Al5CuO9 (P-3) by HSE => calculated smallest direct band-gap energy E_g,dir 2.91 eV
Fe5Zn3Sb (I4/m) by r²SCAN => E_form 0.12 eV per atom
zinc tin arsenide (ZnSnAs2) (P-4m2) by r2SCAN+rVV10 => density 5.56 g cm⁻³, E_hull (compound itself excluded from the hull) -95 meV per atom, atomization energy per atom 3.06 eV per atom; vs experiment: ZnSnAs2 (chalcopyrite, I-42d): density = 5.53 g/cm³ (pycnometric)
strontium pyrotantalate (Sr2Ta2O7) (P21/c) by r²SCAN => E_form -3.33 eV per atom
Ni8Cu3Ga4Sn2Ge2 (P1) by r²SCAN => modulus of rigidity (G) 62 GPa, Young modulus 163 GPa
(0001)-oriented Ti2CSe2 surface (P-3m1) by r²SCAN => surface energy σ 0.04 J/m2
PbZrO3 (Amm2), start: r²SCAN, carriers: electrons by G₀W₀@r2SCAN, with spin-orbit coupling where it matters, averaged at 300 K, over all directions => mean G₀W₀ electron effective mass 0.40 m_0
ordered In1.5Al0.5O3 (Pnma) by HSE => calculated bandgap 2.97 eV
BiGaHfSnO8 (Imm2), (010) surface, on: anion by r²SCAN => ΔE_H* (anion site) -2.78 eV
Hf8Ge4Si6SbTe (Amm2) by r²SCAN => volume per atom 18.1 Å³ per atom
Y2Zr5O13 (P1) by r²SCAN => volume per atom 12.1 Å³ per atom
CoYSi3 (I4mm) by r²SCAN => E_form -0.62 eV per atom